compound	space group	method	energy of formation [eV/atom]
ordered CuAuTe₂.₅Se₀.₅	Pmmn, orthorhombic	r²SCAN	0.00